Calculated properties

Compound  Theory  Oxygen coverage [ML]
oxygen adsorbed on +2%-strained Ru(0001) after dosing 30 L O2 at 200 K  kinetic Monte Carlo on the mean of r2SCAN and BEEF-vdW  0.79
oxygen on a monolayer of Rh on Pt(111), after 300 L of O2 at 600 K  kinetic Monte Carlo on r2SCAN (VASP)  0.69
oxygen on Pd(111), after 30 L of O2 at 200 K  kinetic Monte Carlo on r2SCAN (VASP)  0.19
O/Ni(111) after exposure to 200 L of O2 at 250 K  kinetic Monte Carlo on r2SCAN (VASP)  0.43